Calculated properties

DFT-HSE06 gives an Os substitutional on Hf in m-HfO<sub>2</sub> (charge -3, spin 1/2, about C1 symmetry, nucleus: O with 2 Hf at 2.02 to 2.13 Å and 1 Os at 2.09 Å, 2.09 Å from the atom with the most spin) (remark: this charge is never the stable one) a principal ¹⁷O hyperfine value (smallest in size) of 0.09 MHz, a principal ¹⁷O hyperfine value (middle in size) of 3.08 MHz, a principal ¹⁷O hyperfine value (largest in size) of 4.00 MHz and a core-polarization part of the isotropic ¹⁷O hyperfine coupling of 0.32 MHz.